First-principles data

We ran r²SCAN on r²SCAN+rVV10 geometries on reacted tBuNH2 (turned into C4H12N (with H from the slab, with no bond to the surface)) on amorphous SiO2 surface at a coverage of 4.1 OH per nm² (θ = 0.69 nm⁻²) (remark: one small patch, and a learned potential made the glass; the surface is metastable, as it has a lower form; other products may be lower) and found that its ΔE_vac relative to the adsorbate-free surface is -0.58 eV. When intact adsorbed SiMe3Cl on hydroxylated (-111) surface of monoclinic HfO2 with 2.3 terminal and 2.3 bridging OH groups per nm² (θ = 0.76 nm⁻²) is calculated with r²SCAN on r²SCAN+rVV10 geometries (remark: at best metastable, as a reacted form is lower), the ΔE_vac relative to the adsorbate-free surface is -0.67 eV.